MgZnPb4Sn2Se4S4 (Pm) | AM05 | directionally averaged hole effective mass (harmonic mean): 0.185 m₀
TiAuAl (F-43m) | EV93 | directionally averaged hole effective mass (harmonic mean): 1.660 m₀